The (H$_{i}$–O$_{As}$) defect complex in cubic GaAs (charge +1, spin 1/2, about Cs symmetry, nucleus: As with 4 Ga at 2.45 Å, 6.09 Å from the atom with the most spin, mean of 2 alike) was studied in PBEsol on HSE06 geometries (remark: this charge is never the stable one), where its net unpaired spin inside the atomic Voronoi polyhedron equals 0.018 electrons.

a Si adatom on Ag(110) was studied in r2SCAN+rVV10 (remark: not checked against measurements), where its atomic adsorption energy with respect to the isolated atom (negative means binding) equals -4.271 eV.

Within HSE06 on r2SCAN+rVV10 geometries, P3̅m1 HfS$_2$ with Nb at 1.7×10²¹ cm⁻³ on 11.1% of Hf sites (bulk layered structure, periodically repeated neutral impurities, r2SCAN+rVV10 lattice of the pure host, spin-orbit coupling not included) (remark: not checked against measurements; unreliable, as the coarse k-mesh may polarize the carriers falsely; its carriers are neither clearly free nor bound) is found to have a magnetic moment per dopant atom of 1 μ_B, a spin magnetic moment at the Nb site of 0.62 μ_B and a moment carried by the atoms neighbouring niobium of -0.02 μ_B.

Within r2SCAN, a Zn atom (bonded to 4 O; 3.41 Å from the defect) at interstitial H (charge +1; as a hydroxyl; nearest metals Zn at 2.4 Å, Zn at 2.5 Å, Ga at 2.6 Å, Zn at 2.7 Å and Ga at 3.0 Å) in non-crystalline Ga-Zn oxide of metal composition Ga:Zn = 2:1 (remark: not checked against measurements; a learned potential made the glass; includes a lasting rearrangement of the glass; without the cell's charged background, about 0.2 eV higher per unit of positive charge; with the core hole its sign may differ) is found to have an initial-state Zn 1s binding energy relative to the average for zinc in the defect-free film of 0.30 eV and a ΔE$_B$(Zn 1s, initial state) with respect to the same site in the defect-free cell of 0.15 eV.

Within ωB97X-D3(BJ), the transition state of the gas-phase reaction CoCp(CO)2 + SiH(OSiH3)3 → CoH(CO)2 + Si(OSiH3)3(cyclo[CHCHCHCHCH]) (triplet path; second reactant: a molecular model of a hydride; surface modeled: silica) is found to have a Co···C separation in the bond undergoing cleavage of 2.17 Å, a Co–C Mayer BO (bond being broken) of 0.77, a Si···H separation in the bond undergoing cleavage of 1.58 Å, a Si–H Mayer BO (bond being broken) of 0.57, a forming Co–H bond length of 1.65 Å and a Mayer bond order of the developing cobalt–hydrogen bond of 0.36.

one Zr atom on free-standing monolayer 1T-SnS2 with two S vacancies, one in each face and as close as they can be was studied in rev-vdW-DF2 on r2SCAN+rVV10 geometries (remark: the same calculation in r2SCAN+rVV10 missed its lab check; a lower state that displaces an atom of the sheet isn't counted), where its E$_{sheet}$ + E$_{free}$ atom − E$_{sheet}$+atom at the most stable site equals 7.75 eV and its energy change from an adatom on the pristine sheet to the most stable site equals -0.81 eV.

The (Y$_{Zr}$–Al$_{Zr}$) defect complex in ordered Hf$_{0.5}$Zr$_{0.5}$O$_2$ [Pc] (chemically ordered alloy, most stable configuration at every charge state) was studied in HSE06 (remark: the pair may not be bound; its two charges lie on unlike sites or axes; not checked against measurements), where its ε(0/-2) − E$_{VBM}$ at ΔV/V = -1.5% (hydrostatic) equals 1.450 eV, its ε(0/-2) − E$_{VBM}$ at ΔV/V = +1.5% (hydrostatic) equals 1.486 eV, its defect level E(0/-2) − E$_v$, (001) biaxial strain of -2% equals 1.471 eV, its defect level E(0/-2) − E$_v$, (001) biaxial strain of +2% equals 1.469 eV, its ε(0/-2) − E$_{VBM}$ under [100] uniaxial stress at -1% strain equals 1.464 eV and its ε(0/-2) − E$_{VBM}$ under [100] uniaxial stress at +1% strain equals 1.467 eV.

Within ωB97M-V/C-PCM//B3LYP-D4, Si(OSiH$_3$)F$_2$–OSiH$_3$ + H$_3$O⁺(aq) (Si–O acid hydrolysis, SiO$_2$ cluster model) (explicit solvation by 4 further H2O, 1 mol dm⁻³ etchant, by an associative mechanism) (remark: this method missed its lab check; the change with temperature is unreliable; probably too high, as the hydronium must stay beside the bond) is found to have a log10 of the Eyring rate constant per bond (s⁻¹) at 80 °C and 1 M etchant of -0.5 and a log10 of the Eyring rate constant per bond (s⁻¹) at 160 °C and 1 M etchant of 0.1.

polar orthorhombic (Pca21) Hf$_{0.25}$Zr$_{0.75}$O$_2$ with Ti on 3.12% of the cation sites (0 GPa, Zr$_{24}$Hf$_7$TiO$_{64}$ quasirandom supercell, single configuration) was studied in HSE06 on r2SCAN+rVV10 geometries (remark: not checked against measurements), where its calculated band gap (counting any defect levels) equals 4.69 eV.

gaseous SnCl4(OH2) (name: aquatetrachlorotin) was studied in binary-encounter-Bethe (BEB) theory on G0W0 levels//ωB97X-D3(BJ) (remark: not checked against measurements), where its k$_{ion}$ (Maxwellian electrons, k$_{BT}$ = 2 eV) equals 3.1e-16 m³/s, its k$_{ion}$ (Maxwellian electrons, k$_{BT}$ = 3 eV) equals 3.2e-15 m³/s, its k$_{ion}$ (Maxwellian electrons, k$_{BT}$ = 5 eV) equals 2.4e-14 m³/s and its k$_{ion}$ (Maxwellian electrons, k$_{BT}$ = 10 eV) equals 1.3e-13 m³/s.

Within DD-RSH-CAM, Ba$_{Bi}$ in paraguanajuatite (Bi$_2$Se$_3$) (remark: this method missed its lab check) is found to have a maximum stable charge state of 0.00 e and a q$_{min}$ (lowest stable charge state) of -1 e.

Within PBE0-D3(BJ)/SMD//B3LYP-D4 with no outer waters and a literature proton hydration energy, the formation of neutral [Mg(C$_2$H$_4$NO$_2$)(OH)(H$_2$O)$_3$] and H⁺ from the [Mg(C$_2$H$_4$NO$_2$)(H$_2$O)$_4$]⁺ cation in water (ligand, in any protonation state: glycinate) (remark: the same calculation in ωB97M-V/SMD missed its lab check; the method's mean absolute error on like measurements is 4.1 log units) is found to have a −log K$_a$ at 25 °C of 15.5.